Calculated properties

crystal  space group  system  functional  remark  result
4H-silicon carbide  -  Si-H pair (Si_{C}–H_{i}), 4H polytype, charge 0, spin 1/2, on the hexagonal site of C, about Cs symmetry, nucleus: H with 2 Si at 1.66 to 1.84 Å, part of the defect and with the most spin  HSE06 hybrid DFT  this charge is never the stable one  ¹H isotropic hyperfine coupling constant 495 MHz; ¹H dipolar hyperfine coupling T (A∥ = a_iso + 2T) 2.89 MHz; local spin population from Voronoi analysis 0.256 electrons; s contribution to the site's PAW-sphere spin magnetisation 0.127 electrons; PAW-sphere p spin population of the atom 0.001 electrons
quartz (silica)  P3_221  Ge-H pair (Ge_{Si}–H_{i}), charge 0, spin 1/2, about C1 symmetry, nucleus: H with 1 O at 0.97 Å, part of the defect, 2.79 Å from the atom with the most spin  PBEsol on HSE06 geometries  this charge is never the stable one  ¹H isotropic hyperfine coupling constant 0.28 MHz; ¹H dipolar hyperfine coupling T (A∥ = a_iso + 2T) 1.58 MHz; local spin population from Voronoi analysis 0.003 electrons
beta-silicon nitride  -  Al-H pair (Al_{Si}–H_{i}), charge -1, spin 1/2, about Cs symmetry, nucleus: H with 3 N at 2.37 to 2.51 Å, 1 Al at 2.59 Å and 1 Si at 2.71 Å, part of the defect and with the most spin  r2SCAN on HSE06 geometries  this charge is never the stable one  ¹H isotropic hyperfine coupling constant 1355 MHz; ¹H dipolar hyperfine coupling T (A∥ = a_iso + 2T) 1.20 MHz; local spin population from Voronoi analysis 0.781 electrons
wurtzite ZnO  P63mc  vacancy of Zn next to interstitial H, charge 0, spin 1/2, about C1 symmetry, nucleus: H with 1 O at 0.98 Å, part of the defect, 2.83 Å from the atom with the most spin  PBEsol on HSE06 geometries  -  ¹H isotropic hyperfine coupling constant -0.19 MHz; ¹H dipolar hyperfine coupling T (A∥ = a_iso + 2T) 1.22 MHz; local spin population from Voronoi analysis -0.001 electrons
rutile germanium dioxide  -  N-H pair (N_{O}–H_{i}), charge +1, spin 1/2, about Cs symmetry, nucleus: H with 1 O at 0.99 Å, part of the defect, 2.85 Å from the atom with the most spin  PBEsol on HSE06 geometries  -  ¹H isotropic hyperfine coupling constant 1.02 MHz; ¹H dipolar hyperfine coupling T (A∥ = a_iso + 2T) 2.59 MHz; local spin population from Voronoi analysis 0.000 electrons
alpha-alumina  R-3c  H-H pair (H_{i}–H_{i}), charge +1, spin 1/2, about C1 symmetry, nucleus: H with 1 O at 1.06 Å and 1 H at 1.14 Å, part of the defect, 1.14 Å from the atom with the most spin  DD-PBE0 on HSE06 geometries  this charge is never the stable one  ¹H isotropic hyperfine coupling constant 39.9 MHz; ¹H dipolar hyperfine coupling T (A∥ = a_iso + 2T) 48.2 MHz; local spin population from Voronoi analysis 0.082 electrons
diamond cubic silicon  -  vacancy-H pair (V_{Si}–H_{i}), charge -1, spin 1, about C3v symmetry, nucleus: H with 1 Si at 1.48 Å, part of the defect, 2.72 Å from the atom with the most spin  r2SCAN on HSE06 geometries  the ground state is unsure  ¹H isotropic hyperfine coupling constant -0.01 MHz; ¹H dipolar hyperfine coupling T (A∥ = a_iso + 2T) 0.47 MHz; local spin population from Voronoi analysis 0.087 electrons
HZO  Pc  H-H pair (H_{i}–H_{i}), polar orthorhombic phase, Hf and Zr in alternate (001) planes, charge -1, spin 1/2, about C1 symmetry, nucleus: H with 1 H at 0.82 Å, 1 Hf at 2.18 Å and 2 Zr at 2.22 to 2.48 Å, part of the defect, 2.63 Å from the atom with the most spin  DD-PBE0 on HSE06 geometries  this charge is never the stable one  ¹H isotropic hyperfine coupling constant 84.0 MHz; ¹H dipolar hyperfine coupling T (A∥ = a_iso + 2T) 9.95 MHz; local spin population from Voronoi analysis 0.139 electrons
ferroelectric orthorhombic hafnium oxide  -  H-H pair (H_{i}–H_{i}), charge +1, spin 1/2, about C1 symmetry, nucleus: H with 1 O at 0.97 Å and 2 Hf at 2.44 to 2.45 Å, part of the defect, 2.9 Å from the atom with the most spin  DD-PBE0 on HSE06 geometries  this charge is never the stable one; the electron may be partly the host's own  ¹H isotropic hyperfine coupling constant -0.02 MHz; ¹H dipolar hyperfine coupling T (A∥ = a_iso + 2T) 2.02 MHz; local spin population from Voronoi analysis 0.003 electrons
wurtzite AlN  P63mc  vacancy of Al next to interstitial H, charge +1, spin 3/2, about Cs symmetry, nucleus: H with 1 N at 1.02 Å, part of the defect, 2.61 Å from the atom with the most spin  r2SCAN on HSE06 geometries  a state with opposed spins is lower; the ground state is unsure  ¹H isotropic hyperfine coupling constant 0.58 MHz; ¹H dipolar hyperfine coupling T (A∥ = a_iso + 2T) 2.05 MHz; local spin population from Voronoi analysis 0.043 electrons
rock salt magnesium oxide  -  H-H pair (H_{i}–H_{i}), charge -1, spin 1/2, about D2h symmetry, nucleus: H with 1 H at 1.21 Å and 4 Mg at 1.76 to 2.04 Å, part of the defect and with the most spin, mean of 2 alike  HSE06 hybrid DFT  this charge is never the stable one  ¹H isotropic hyperfine coupling constant 609 MHz; ¹H dipolar hyperfine coupling T (A∥ = a_iso + 2T) 3.10 MHz; local spin population from Voronoi analysis 0.332 electrons; s contribution to the site's PAW-sphere spin magnetisation 0.154 electrons; PAW-sphere p spin population of the atom 0.004 electrons
disilicon dinitride oxide  Cmc2_1  N-H pair (N_{O}–H_{i}), charge +1, spin 1/2, about Cs symmetry, nucleus: H with 1 N at 1.03 Å, part of the defect, 1.03 Å from the atom with the most spin  HSE06 hybrid DFT  -  ¹H isotropic hyperfine coupling constant -41.9 MHz; ¹H dipolar hyperfine coupling T (A∥ = a_iso + 2T) 21.7 MHz; local spin population from Voronoi analysis 0.027 electrons; s contribution to the site's PAW-sphere spin magnetisation -0.010 electrons; PAW-sphere p spin population of the atom 0.005 electrons
h-boron nitride  P6_3/mmc  vacancy-H pair (V_{N}–H_{i}), at the measured lattice, charge +1, spin 1/2, about Cs symmetry, nucleus: H with 1 B at 1.22 Å, part of the defect, 2.07 Å from the atom with the most spin  HSE06 hybrid DFT  this charge is never the stable one  ¹H isotropic hyperfine coupling constant 163 MHz; ¹H dipolar hyperfine coupling T (A∥ = a_iso + 2T) 13.5 MHz; local spin population from Voronoi analysis 0.128 electrons; s contribution to the site's PAW-sphere spin magnetisation 0.042 electrons; PAW-sphere p spin population of the atom 0.007 electrons
zinc blende gallium arsenide  -  vacancy-H pair (V_{Ga}–H_{i}), charge 0, spin 1, about Cs symmetry, nucleus: H with 1 As at 1.51 Å, part of the defect, 2.95 Å from the atom with the most spin  DD-PBE0 on HSE06 geometries  the ground state is unsure  ¹H isotropic hyperfine coupling constant 1.24 MHz; ¹H dipolar hyperfine coupling T (A∥ = a_iso + 2T) 0.62 MHz; local spin population from Voronoi analysis 0.034 electrons
monoclinic zirconia  P2_1/c  F-H pair (F_{i}–H_{i}), charge -1, spin 1/2, about C1 symmetry, nucleus: H with 1 O at 0.97 Å and 1 Zr at 2.43 Å, part of the defect, 2.43 Å from the atom with the most spin  PBEsol on HSE06 geometries  this charge is never the stable one  ¹H isotropic hyperfine coupling constant 8.75 MHz; ¹H dipolar hyperfine coupling T (A∥ = a_iso + 2T) 1.68 MHz; local spin population from Voronoi analysis 0.012 electrons
zircon-type hafnium silicate  -  N-H pair (N_{O}–H_{i}), charge +1, spin 1/2, about C1 symmetry, nucleus: H with 1 N at 1.03 Å and 1 Hf at 2.55 Å, part of the defect, 1.03 Å from the atom with the most spin  r2SCAN on HSE06 geometries  this charge is never the stable one  ¹H isotropic hyperfine coupling constant -46.6 MHz; ¹H dipolar hyperfine coupling T (A∥ = a_iso + 2T) 25.0 MHz; local spin population from Voronoi analysis 0.028 electrons
zinc-blende SiGe  F-43m  vacancy of Si next to interstitial H, an ordered alloy, charge -2, spin 1/2, about Cs symmetry, nucleus: H with 1 Ge at 1.54 Å, part of the defect, 2.69 Å from the atom with the most spin  HSE06 hybrid DFT  -  ¹H isotropic hyperfine coupling constant -0.88 MHz; ¹H dipolar hyperfine coupling T (A∥ = a_iso + 2T) -1.81 MHz; local spin population from Voronoi analysis 0.033 electrons
beta-Ga2O3  C2/m  C on O's site next to interstitial H, charge 0, spin 1/2, on the O site with 3 Ga at a mean 1.91 Å, about Cs symmetry, nucleus: H with 1 C at 1.08 Å, part of the defect, 1.08 Å from the atom with the most spin  r2SCAN on HSE06 geometries  this charge is never the stable one  ¹H isotropic hyperfine coupling constant -43.5 MHz; ¹H dipolar hyperfine coupling T (A∥ = a_iso + 2T) -15.5 MHz; local spin population from Voronoi analysis 0.046 electrons
rutile titanium dioxide  -  H-H pair (H_{i}–H_{i}), charge +1, spin 1/2, about C1 symmetry, nucleus: H with 1 O at 0.98 Å and 1 Ti at 2.38 Å, part of the defect, 3.06 Å from the atom with the most spin  r2SCAN on HSE06 geometries  this charge is never the stable one  ¹H isotropic hyperfine coupling constant 0.07 MHz; ¹H dipolar hyperfine coupling T (A∥ = a_iso + 2T) 1.37 MHz; local spin population from Voronoi analysis 0.000 electrons
bixbyite indium oxide  -  vacancy-H pair (V_{In}–H_{i}), charge -1, spin 1/2, on the In site with 6 O at a mean 2.19 Å, about C1 symmetry, nucleus: H with 1 O at 0.98 Å, part of the defect, 3.6 Å from the atom with the most spin  r2SCAN on HSE06 geometries  this charge is never the stable one  ¹H isotropic hyperfine coupling constant 0.03 MHz; ¹H dipolar hyperfine coupling T (A∥ = a_iso + 2T) 1.48 MHz; local spin population from Voronoi analysis -0.001 electrons